Computed values

1. elementary step AlBr3* + * → AlBr2* + Br* on W(110): rev-vdW-DF2 (remark: this method missed its lab check) transition-state energy referenced to the vapor-phase reactant -2.77 eV
2. Ag(NH3) + Cl channel of gas-phase AgCl(NH3) dissociation: PBE0-D3(BJ)//ωB97X-D3(BJ) (remark: not checked against measurements) dissociation energy at 0 K 4.12 eV
3. S substituting for Ni at the (011) twin boundary in MnP-type NiSi, 1.51 solute atoms per nm²: r²SCAN min. S-Ni interatomic distance, d_min 2.18 Å, min. S-Si interatomic distance, d_min 2.20 Å, net atomic charge of the S solute from Bader analysis -1.54 e, increase in normal expansion over the pure, solute-free grain boundary 0.14 Å
4. C2H4 adsorbed on H-terminated 4H-SiC(0001), with one H on each top Si atom, adsorbed without dissociation, 1.02/nm²: RPBE-D3//r2SCAN+rVV10 (remark: not checked against measurements) adsorbate binding energy E_b (more negative = stronger binding) -0.15 eV